K2TiS3 in C2/c was studied in B3PW91, where its theoretical widest gap near the Fermi level equals 2.536 eV and its theoretical gap between filled and empty levels equals 2.536 eV.
A neutral rubidium-site vacancy in orthorhombic Rb$_{2}$GeAs$_{2}$ in Ibam, No. 72 (30-atom cell) was studied in DD-r2SCANH (remark: doubtful: the k-mesh, or the interpolation on it, may be too coarse), where its theoretical widest gap near the Fermi level equals 1.486 eV and its theoretical gap between filled and empty levels equals 0.386 eV.
Vanadium incorporated on the cadmium sublattice in monoclinic Cd$_{2}$HgTe$_{3}$ in C2, No. 5 (12.5% V) was studied in HSE06 hybrid DFT, where its theoretical widest gap near the Fermi level equals 1.210 eV, its theoretical gap between filled and empty levels equals 1.210 eV, its net spin moment of the cell equals 3 μB and its largest spin moment on one atom equals 2.618 μB.
Within HSE06 hybrid DFT, monoclinic CoC$_{14}$N$_{2}$H$_{18}$O$_{5}$ in Pm, No. 6 is found to have a theoretical widest gap near the Fermi level of 3.115 eV, a theoretical gap between filled and empty levels of 3.115 eV and a largest spin moment on one atom of 2.712 μB.
Erbium incorporated on the tin sublattice in stannite Cu$_{2}$CdSnS$_{4}$ in I$\bar{4}$2m, No. 121 (1 in 4) was studied in HSE06 hybrid DFT, where its theoretical widest gap near the Fermi level equals 1.200 eV and its theoretical gap between filled and empty levels equals 0.000 eV. When undoped Cu2CdSnS4 (tetragonal, I-42m) is measured, the band gap is 1.38 eV.
Barium incorporated on the potassium sublattice in triclinic K$_{2}$B$_{2}$S$_{7}$ in P$\bar{1}$, No. 2 (1 in 8) was studied in HSE06 hybrid DFT, where its theoretical widest gap near the Fermi level equals 1.618 eV, its theoretical gap between filled and empty levels equals 1.618 eV, its net spin moment of the cell equals 1 μB and its largest spin moment on one atom equals 0.247 μB.
The neutral copper interstitial in monoclinic BiSAt in P2$_{1}$/m, No. 11 (24-atom cell) was studied in r2SCAN+D3(BJ)-ATM, where its theoretical widest gap near the Fermi level equals 1.245 eV and its theoretical gap between filled and empty levels equals 0.000 eV.
Within HSE06 hybrid DFT, tellurium incorporated on the arsenic sublattice (next to 4 Ga) in trigonal InGa$_{2}$As$_{3}$ in P31m, No. 157 (1 in 18) is found to have a theoretical widest gap near the Fermi level of 0.616 eV and a theoretical gap between filled and empty levels of 0.000 eV.
Within HSE06 hybrid DFT, nitrogen incorporated on the oxygen sublattice (site 5 of 6) in monoclinic CdZn$_{5}$O$_{6}$ in Cm, No. 8 (8.33% N) is found to have a theoretical widest gap near the Fermi level of 1.091 eV, a theoretical gap between filled and empty levels of 1.091 eV, a net spin moment of the cell of 1 μB and a largest spin moment on one atom of 0.486 μB.
A neutral O interstitial in Pb2Cd2SSe3 in P1 (32-atom cell) was studied in r2SCAN meta-GGA, where its theoretical widest gap near the Fermi level equals 1.555 eV and its theoretical gap between filled and empty levels equals 1.555 eV.
Within r2SCAN meta-GGA, a neutral S vacancy (site 4 of 5) in Mg2Cd3S5 in R3m (30-atom cell) is found to have a theoretical widest gap near the Fermi level of 1.967 eV and a theoretical gap between filled and empty levels of 1.967 eV.
Within HISS, monoclinic BaBOF$_{3}$ in P2$_{1}$/c, No. 14 is found to have a theoretical widest gap near the Fermi level of 9.903 eV and a theoretical gap between filled and empty levels of 9.903 eV.
Within r2SCAN+rVV10, orthorhombic ordered Sn$_{0.5}$Ge$_{0.5}$Se in Pmn2$_{1}$, No. 31 is found to have a theoretical widest gap near the Fermi level of 0.762 eV and a theoretical gap between filled and empty levels of 0.762 eV.
Within r2SCAN meta-GGA, cadmium incorporated on the mercury sublattice in monoclinic Cu$_{2}$HgSiS$_{3}$Te in Cm, No. 8 (1 in 4) is found to have a theoretical widest gap near the Fermi level of 0.547 eV and a theoretical gap between filled and empty levels of 0.547 eV.
cubic ZnO in Pm$\bar{3}$n, No. 223 was studied in r2SCAN meta-GGA, where its theoretical widest gap near the Fermi level equals 1.368 eV and its theoretical gap between filled and empty levels equals 1.368 eV. Experimentally, ZnO (P63mc) has a band gap of 3.4 eV (298 K).
Within LDA+U, a neutral thallium-site vacancy (site 1 of 2) in rhombohedral Tl$_{2}$O in R$\bar{3}$m, No. 166 (24-atom cell) (remark: doubtful: the moment doesn't fit the electron count, so bands are partly filled on this k-mesh) is found to have a theoretical widest gap near the Fermi level of 0.311 eV and a theoretical gap between filled and empty levels of 0.000 eV.